According to r2SCAN, Ta3HfGe4Sb3Te in P4mm has a B0 of 124 GPa.

At the r2SCAN level, a (10-11)-oriented surface of barium iridium oxide (BaIr2O6) in P-31m shows a surface formation energy of 0.79 J m-2.